First-principles data

[r2SCAN] Cu_Ni at the Σ5 (310)[001] STGB of CsCl-type NiAl, solute swapped for a Ni atom 1.2 Å from the plane of the boundary, one per 0.78 nm² of boundary area (remark: not checked against measurements): E_seg relative to a substitutional site in bulk NiAl (negative if bound) = -0.26 eV